Calculated properties

[PBE0] hexagonal La2O2S [P-3m1], -0.75% biaxial strain in the (0001) plane: calculated smallest direct gap = 5.168 eV